{"compound": "MgPtCuAu", "space_group": "Pmmm", "method": "r²SCAN", "imaginary part of the interband dielectric function at 3 eV": 10, "imaginary part of the interband dielectric function at 5 eV": 5.7}